rev-vdW-DF2 predicts that SiH3N(CH3)2(ads) on (Ni,Si)-terminated NiSi(111) with preadsorbed Ni (7.8 nm⁻²) (1.16 nm² cell) (remark: an adsorbed state may be short-lived; it may split as it lands) has a sum of net atomic Bader charges over the adsorbate of 0.05 e, a ΔΦ_ads of -0.62 eV and a harmonic ν_max of the adsorbate of 3021 cm^-1. rev-vdW-DF2 predicts that AlH(N(CH3)2) adsorbed on Al/Cu-terminated θ-CuAl2(101) has a sum of net atomic Bader charges over the adsorbate of 0.08 e, a change in work function due to adsorption of one adsorbate per 1.41 nm² of -0.42 eV and a harmonic ν_max of the adsorbate of 2998 cm^-1. rev-vdW-DF2 predicts that SiH2N(CH3)2 adsorbed on Mo/Si-terminated tetragonal MoSi2(110) has a sum of net atomic Bader charges over the adsorbate of -0.41 e, a change in work function due to adsorption of one adsorbate per 1.25 nm² of -0.41 eV and a harmonic ν_max of the adsorbate of 3016 cm^-1. r²SCAN+rVV10 predicts that BF3 precursor or reactant on an unpassivated β-Si3N4(0001) surface (coverage 0.67 per nm², intact) (remark: the surface is metastable, as it has a lower form; at best metastable, as a reacted form is lower in r2SCAN+rVV10) has an adsorbate charge state from Bader charge analysis (net charge, electron gain negative) of -0.04 e and an adsorption-induced vacuum level shift of 0.01 eV. rev-vdW-DF2 predicts that adsorbed CH2OH on Rh(111) bearing 1.3 preadsorbed 1,1,1,5,5,5-hexafluoroacetylacetonate (hfac) groups per nm² (1.57 nm² cell, hfac: hexafluoroacetylacetonate) has a sum of net atomic Bader charges over the adsorbate of 0.02 e, a ΔΦ_ads of -0.20 eV and a harmonic ν_max of the adsorbate of 3234 cm^-1. rev-vdW-DF2 predicts that AlH(CH3) adsorbed on Al/Ni-terminated NiAl(110) precovered with 3.2 PF3 per nm² (0.94 nm² cell) has a sum of net atomic Bader charges over the adsorbate of 0.72 e, a ΔΦ_ads of -0.25 eV and a harmonic ν_max of the adsorbate of 3027 cm^-1. r²SCAN+rVV10 gives iPrOH adsorbed on a free monolayer of WS2 (coverage 0.72 per nm², intact) an adsorbate charge state from Bader charge analysis (net charge, electron gain negative) of 0.00 e and an adsorption-induced vacuum level shift of -0.04 eV. rev-vdW-DF2 predicts that CoCl adsorbed on Al/Co-terminated CoAl(110) precovered with 17.6 Co per nm² (0.91 nm² cell) (remark: an adsorbed state may be short-lived) has a sum of net atomic Bader charges over the adsorbate of -0.28 e, a ΔΦ_ads of 0.00 eV and a harmonic ν_max of the adsorbate of 304 cm^-1. rev-vdW-DF2 predicts that H2 on Ni-terminated δ-Ni2Si(100) (b < a < c setting) with 5.7 Cl nm⁻² preadsorbed (1.05 nm² cell) has a sum of net atomic Bader charges over the adsorbate of 0.01 e, a ΔΦ_ads of -0.23 eV and a harmonic ν_max of the adsorbate of 3064 cm^-1. rev-vdW-DF2 gives the SiH4 adsorbate on the Si termination of NbSi2(10-12) with an existing CH3 adlayer (7.8 CH3 nm⁻²) (1.53 nm² cell) (remark: the surface itself rearranges; the layer rearranges into a higher form than its reference, and a lower one may exist; may include a further rebuilding of the surface) a sum of net atomic Bader charges over the adsorbate of -0.59 e, a ΔΦ_ads of 0.05 eV and a harmonic ν_max of the adsorbate of 2108 cm^-1. rev-vdW-DF2 gives SiH3CH3 adsorbed on Si-terminated MnP-type RhSi(011) (axes b < a < c) precovered with 12.6 Si per nm² (1.58 nm² cell) (remark: the search may have missed a lower arrangement of the layer) a sum of net atomic Bader charges over the adsorbate of -0.03 e, a ΔΦ_ads of -0.03 eV and a harmonic ν_max of the adsorbate of 3018 cm^-1. r²SCAN+rVV10 gives NF3 adsorbed on bare wurtzite-phase ZnO(10-10) (coverage 0.75 per nm², intact) (remark: at best metastable, as a reacted form is lower in r2SCAN+rVV10) an adsorbate charge state from Bader charge analysis (net charge, electron gain negative) of 0.01 e and an adsorption-induced vacuum level shift of -0.20 eV. rev-vdW-DF2 predicts that AlH3(N(CH3)3) adsorbed on Al-terminated Al3Ta(110) precovered with 7.2 Br per nm² (1.4 nm² cell) (remark: the surface itself rearranges; the layer has a lower arrangement that the search missed; may include a further rebuilding of the surface) has a sum of net atomic Bader charges over the adsorbate of 0.02 e, a ΔΦ_ads of -1.02 eV and a harmonic ν_max of the adsorbate of 3060 cm^-1. rev-vdW-DF2 predicts that SiH3N(CH3)2 on Si-terminated Mo3Si(110) with 8.9 preadsorbed Si atoms per nm² (1.35 nm² cell) has a sum of net atomic Bader charges over the adsorbate of -0.09 e, a ΔΦ_ads of -1.13 eV and a harmonic ν_max of the adsorbate of 3023 cm^-1. r²SCAN+rVV10 gives EtOH adsorbed on AlN(10-10), with one F on each top Al and one H on each top N (coverage 1.08 per nm², intact) an adsorbate charge state from Bader charge analysis (net charge, electron gain negative) of 0.04 e and an adsorption-induced vacuum level shift of -0.75 eV. r²SCAN+rVV10 gives Hf(NMe2)4 adsorbed on hydroxylated tetragonal SrTiO3(001), SrO-ended, with 3.3 OH that bridge two Sr and 3.3 lattice OH per nm² (coverage 0.83 per nm², intact) (remark: the real surface's reconstruction is left out; the surface is metastable, as it has a lower form; a bond of the surface opens) an adsorbate charge state from Bader charge analysis (net charge, electron gain negative) of -0.14 e and an adsorption-induced vacuum level shift of 0.88 eV. rev-vdW-DF2 predicts that BH2(ads) on B-precovered Ru(0001) with an B areal density of 23.6 × 10^14 cm⁻² (1.02 nm² cell) (remark: the layer has a lower arrangement that the search missed; the search may have missed a lower arrangement of the layer) has a sum of net atomic Bader charges over the adsorbate of 0.24 e, a ΔΦ_ads of 0.19 eV and a harmonic ν_max of the adsorbate of 2545 cm^-1. rev-vdW-DF2 predicts that CO adsorbed on Si-terminated tetragonal WSi2(112) precovered with 12.9 O per nm² (1.24 nm² cell) (remark: the surface itself rearranges; may include a further rebuilding of the surface) has a sum of net atomic Bader charges over the adsorbate of -0.60 e, a ΔΦ_ads of 0.22 eV and a harmonic ν_max of the adsorbate of 1819 cm^-1. rev-vdW-DF2 gives the CCF/Ir(100) adsorption system a sum of net atomic Bader charges over the adsorbate of -0.50 e, a change in work function due to adsorption of one adsorbate per 1.19 nm² of 0.07 eV and a harmonic ν_max of the adsorbate of 1235 cm^-1. r²SCAN+rVV10 gives NH2 adsorbed on low-cristobalite SiO2(101) with a surface Si–H density of 4.9 nm⁻² (coverage 0.61 per nm², intact) (remark: at best metastable, as a reacted form is lower in r2SCAN+rVV10) an adsorbate charge state from Bader charge analysis (net charge, electron gain negative) of 0.00 e, an adsorption-induced vacuum level shift of 0.12 eV and a size of the Hirshfeld-partitioned spin moment on the adsorbed species of 0.97 Bohr magnetons. rev-vdW-DF2 gives atomic Br adsorbed on Mo(321) precovered with 7.2 Br per nm² (1.11 nm² cell) a sum of net atomic Bader charges over the adsorbate of -0.46 e, a ΔΦ_ads of 0.16 eV and a harmonic ν_max of the adsorbate of 171 cm^-1. rev-vdW-DF2 predicts that acac adsorbed on Al/Ru-terminated RuAl(110) (acac: acetylacetonate) has a sum of net atomic Bader charges over the adsorbate of -1.65 e, a change in work function due to adsorption of one adsorbate per 1.01 nm² of -0.55 eV and a harmonic ν_max of the adsorbate of 3034 cm^-1. r²SCAN+rVV10 predicts that AsH3 adsorbed on hydroxylated β-Ga2O3(010), with 5.8 terminal OH and 5.8 bridging OH per nm² (coverage 0.73 per nm², intact) has an adsorbate charge state from Bader charge analysis (net charge, electron gain negative) of 0.07 e and an adsorption-induced vacuum level shift of -0.16 eV. r²SCAN+rVV10 predicts that SiH2(NEt2)2 adsorbed on bare Ta(110) (coverage 0.81 per nm², intact) (remark: at best metastable, as a reacted form is lower in r2SCAN+rVV10) has an adsorbate charge state from Bader charge analysis (net charge, electron gain negative) of -1.00 e and a change in work function on adsorption (ΔΦ) of -1.52 eV.